First-principles data

SiO2 in a low-density amorphous state, reaction Si-O + H2 → Si-H + H-O of one molecule with one Si-O bond, lowest found in a search over such bonds by r²SCAN+rVV10 (remark: barely checked against measurements; the glass is a bond-switching model; probably about 0.2 eV too low, to judge by coupled cluster on molecules) => ΔE‡ (relative to the separated gas molecule and glass) 1.99 eV